Compound & Case & Functional & Remark & Result \\
\hline
amorphous multicomponent oxide with In, Ga and Zn cations in a mole ratio of 1:3:2 & Zn atom (bonded to 4 O; 3.36 Å from the defect) at interstitial H (charge -1; as a hydroxyl; nearest metals Zn at 2.4 Å, Ga at 2.4 Å, In at 2.7 Å, Zn at 2.8 Å and Zn at 2.8 Å) & r2SCAN & such values missed their lab check; a learned potential made the glass; metals trap two of the electrons, and in HSE06 such forms are almost never as stable as charge +1 & quadrupole coupling C_Q of ⁶⁷Zn 16.6 MHz; field-gradient asymmetry η 0.66 \\
α-quartz SiO$_{2}$ & $\mathrm{Sn_{Si}}$-$\mathrm{H_{i}}$, lowest formation energy configuration for each q & HSE06 & not checked against measurements & change in formation energy at a hydrostatic volume change of -1.5% (charge +1, Fermi level at the valence band top) 30 meV; change in formation energy at a hydrostatic volume change of +1.5% (charge +1, Fermi level at the valence band top) -24 meV; change in formation energy at -2% biaxial strain in the (001) plane (charge +1, Fermi level at the valence band top) 75 meV; change in formation energy at +2% biaxial strain in the (001) plane (charge +1, Fermi level at the valence band top) -57 meV; change in formation energy at -1% strain under uniaxial stress along [100] in the most favourable orientation (charge +1, Fermi level at the valence band top) -17 meV; change in formation energy at +1% strain under uniaxial stress along [100] in the most favourable orientation (charge +1, Fermi level at the valence band top) -33 meV \\